DFT results

BaZnTe2O7 (Ama2) by BEEF-vdW => calculated lowest direct bandgap 1.779 eV
SOCl2 (P21/m), at 1 GPa by r2SCAN => calculated lowest direct bandgap 3.821 eV
BeZn4Se5 (I-4) by SCAN => calculated lowest direct bandgap 2.265 eV
SOI2 (P2_1/m) by HSE06+D3(BJ) => calculated lowest direct bandgap 2.104 eV
BaSeBr (Immm) by LDA => calculated lowest direct bandgap 1.551 eV
CsCl-type CsI by HLE17 => calculated lowest direct bandgap 5.246 eV; vs observed: band gap 6.4 eV (host lattice of activated phosphor)
RuTeSe (Pmn21) by HSE06 => calculated lowest direct bandgap 1.654 eV
SrLaPSe (R3m), under biaxial strain of +1.6% in the (0001) plane, other dimensions fixed by PBEsol => calculated lowest direct bandgap 1.162 eV
Pb3Nb2O8 (R-3m) by GW (G0W0 from HSE06) => calculated lowest direct bandgap 4.606 eV
Mg2ZnO3 (I4/mmm) by LDA => calculated lowest direct bandgap 3.384 eV
BeCdGeS3O (P1), +1% biaxial strain in the (010) plane by LDA => calculated lowest direct bandgap 1.727 eV
CaCl2 (P-3m1) by HSE06+D3(BJ) => calculated lowest direct bandgap 6.894 eV; vs observed: CaCl2 (Pnnm): band gap 10.5 eV (single crystal, XPS and quantum yield)